First-principles data

Cu2HgGeS2Te2 (C2), -1% biaxial strain in the (010) plane; HISS; mean atomic volume: 24 Å³/atom